| Compound | Symmetry | Case | Theory | Remark | Result |
|---|---|---|---|---|---|
| interstitial H in amorphous InGaZnO4 (cooled at 270 K/ps) | - | mean over 5 sites with 1 In + 2 Zn around the hydroxyl's O | HSE06 | a learned potential made the glass; not checked against measurements | lowest single-hop barrier (charge +1, the proton moves to another O) 0.87 eV |
| gaseous GaMe(NMe2) | - | name: (dimethylamido)(methyl)gallium | ωB97M-V without VV10//ωB97X-D3(BJ) | - | dipole moment 0.41 D |
| H-passivated Si(111) with a single H on every outermost Si atom | - | reaction Si-H* + Si2Cl6 → Si-Si(SiCl3)Cl2* + HCl (ligand exchange on a hydrogen-ended surface; SiCl3 = trichlorosilyl), simulation cell of area 1.15 nm² | transition-state theory on HSE06-D3(BJ)//r2SCAN+rVV10 | not checked against measurements | log10 of the rate of crossing the barrier in s⁻¹ (from the gas at 1 Torr, per free site, 100 °C) -24.8; log10 of the rate of crossing the barrier in s⁻¹ (from the gas at 1 Torr, per free site, 200 °C) -19.4; log10 of the rate of crossing the barrier in s⁻¹ (from the gas at 1 Torr, per free site, 300 °C) -15.9; log10 of the rate of crossing the barrier in s⁻¹ (from the gas at 1 Torr, per free site, 400 °C) -13.3; log10 of the rate constant of crossing the barrier in s⁻¹ (from the adsorbed state, 100 °C) -18.6; log10 of the rate constant of crossing the barrier in s⁻¹ (from the adsorbed state, 200 °C) -12.0 |
| Hf–Au pair (neutral atoms, isolated) | - | lowest state found, head-on (180° c.m. scattering), c.m. energies | scalar-relativistic LDA | not checked against measurements; lacks spin-orbit coupling, which matters here | distance of closest approach (at 1 eV) 1.876 Å; distance of closest approach (at 3 eV) 1.812 Å; distance of closest approach (at 10 eV) 1.669 Å; distance of closest approach (at 30 eV) 1.474 Å; distance of closest approach (at 100 eV) 1.224 Å |
| otherwise H-terminated 4H-SiC(0001) with bilayer steps | - | reaction SiCl2(g) → SiCl2* (addition to dangling bonds; the Si atom bridges the two sites) at two neighbouring atoms of a step's edge (bare C and bare C), surface supercell of 2.62 nm² | RPBE//r2SCAN+rVV10 | not checked against measurements; one of the step's bonds has already formed; other bonds change too | adsorption energy before reaction (negative if bound) -1.38 eV |
| clean Mo(110) | - | reaction SiH2(NEt2)2 → SiH(NEt2)2* + H* (SiH2(NEt2)2 = bis(diethylamino)silane) at a full inhibitor layer of aniline (bound by aniline → C6H6N* + ½ H2; 2.6 per nm²), 1.54 nm² surface unit cell, gas-phase pressure of 10 Pa | transition-state theory on rev-vdW-DF2//r2SCAN+rVV10 | not checked against measurements; a product has no bond to the surface, and might desorb; assumes that the H is carried off; with estimated vibrations | log10 of the net rate per site in s⁻¹, ignoring competing reactions (150 °C) -15.5; log10 of the net rate per site in s⁻¹, ignoring competing reactions (250 °C) -13.2; log10 of the net rate per site in s⁻¹, ignoring competing reactions (350 °C) -11.6 |
| clean Ru(0001) | - | tricarbonyl(2,3-dimethylbutadiene)ruthenium adsorbed on a full inhibitor layer of bis(dimethylamino)dimethylsilane (bound by SiMe2(NMe2)2 → SiC6H17N2* + ½ H2; 1.9 per nm²), less one molecule per cell,, 1.57 nm² surface unit cell, gas-phase pressure of 10 Pa | transition-state theory on r2SCAN+rVV10 | not checked against measurements; with estimated vibrations | log10 of the equilibrium fractional coverage by the intact molecule, ignoring reactions (250 °C) 0.0 |
| HfN | Fm-3m | randomly placed Si atoms on Hf sites, 12.0 per 100 lattice sites, or 24% of the Hf sites | PBEsol | the lattice partly rebuilt itself on relaxing; not fully relaxed | shortest distance from Si to the nearest Si 2.29 Å; shortest distance from Si to the nearest Hf 2.58 Å; shortest distance from Si to the nearest N 1.67 Å; shortest distance from Hf to the nearest Hf 2.88 Å; shortest distance from Hf to the nearest N 2.00 Å; shortest distance from N to the nearest N 2.43 Å |
| GaN(10-10) fully covered by NH2 on the top Ga sites and H on the top N sites, one per site | - | reaction N-H* + N-GaMe2* → (N)2GaMe* + CH4 (later ligand exchange; following N-H* + GaMe3 → N-GaMe2* + CH4; the grafted Ga is bonded to one N and one NH2 of the surface), surface supercell of 0.99 nm² | transition-state theory on ωB97M-V//r2SCAN+rVV10 | r2SCAN+rVV10 missed its lab check on barriers; a lower path may exist | log10 of the rate constant of crossing the barrier in s⁻¹ (100 °C) -12.1; log10 of the rate constant of crossing the barrier in s⁻¹ (200 °C) -6.9; log10 of the rate constant of crossing the barrier in s⁻¹ (300 °C) -3.5; log10 of the rate constant of crossing the barrier in s⁻¹ (400 °C) -1.1 |
| MoOF4 (molybdenum oxytetrafluoride) | P21/c, no. 14 | - | rev-vdW-DF2 | not checked against measurements; has imaginary modes | energy of formation (from solid Mo and O₂ gas and F₂ gas) -2.5 eV/atom |
| amorphous 1:1:4 indium-gallium-zinc oxide | - | O atom (bonded to 4 Zn; 2.63 Å from the defect) at an O vacancy holding two H (charge 0; as two H on metals; the missing O was bonded to 1 In and 3 Zn; nearest metals Zn at 1.9 Å, Zn at 2.1 Å, Zn at 2.3 Å, In at 2.6 Å and Zn at 3.1 Å) | r2SCAN | such values missed their lab check; a learned potential made the glass; the sign means little, as η is near 1 | quadrupole coupling C_Q of ¹⁷O -2.39 MHz; field-gradient asymmetry η 0.90 |
| reaction Cu(C2H4)* → Cu* + C2H4* on Al-terminated θ-CuAl2(001) | - | - | r2SCAN+rVV10//rev-vdW-DF2 | the same calculation in rev-vdW-DF2 missed its lab check | activation barrier from the adsorbed reactant 0.16 eV |
| dissociation of adsorbed SiH into adsorbed H and adsorbed Si on the Si-terminated Mo5Si3(110) surface | - | - | harmonic transition-state theory on RPBE//rev-vdW-DF2 | - | log10 of the forward rate constant in s⁻¹ (200 °C) 10.8; log10 of the forward rate constant in s⁻¹ (300 °C) 11.2; log10 of the forward rate constant in s⁻¹ (400 °C) 11.5; log10 of the backward rate constant in s⁻¹ (300 °C, per site at unit coverages) 10.7 |
| GaN (wurtzite), Sr content 12.5% and Hf content 12.5% of cation sites | - | fully relaxed Ga36Sr6Hf6N48 supercell, one special quasi-random structure | r2SCAN+rVV10 | - | density 6.486 g/cm³; effective polar phonon frequency (perpendicular to c) 476 cm-1; effective polar phonon frequency (along c) 447 cm-1 |
| β-Si3N4(0001) with 6.0 F and 6.0 NH per nm² | - | surface Si atom (bonded to 3 N, and to O of the adsorbate; 1.2 Å below the adsorbate-free surface's top heavy atom) beside reacted Hf(OMe)4 (turned into C4H12FHfO4 (with F from the slab, on Si)), adsorbed at a surface density of 0.67 × 10¹⁴ per cm² | PBEsol ΔSCF on r2SCAN+rVV10 geometries | its lab check passed, but had no case like this; other products may be lower | core-level Si 2p3/2 binding energy (from the vacuum level of the adsorbate-free surface, calibrated to one measured line) 107.08 eV; core-level Si 2p3/2 binding-energy shift (relative to the substrate's own line) 0.46 eV |
| surface reaction SiClI3* → SiI3* + Cl* on the Si-terminated PtSi(011) surface (axes b < a < c) | - | - | harmonic transition-state theory on rev-vdW-DF2 | this method missed its lab check on barriers; a pose with a barely broken bond is lower; the path may rise further; it probably has a faster way to split; only an estimate, as no saddle converged | log10 of the forward rate constant in s⁻¹ (200 °C) 12.7; log10 of the forward rate constant in s⁻¹ (300 °C) 12.7; log10 of the forward rate constant in s⁻¹ (400 °C) 12.8; log10 of the backward rate constant in s⁻¹ (300 °C, per site at unit coverages) -1.2 |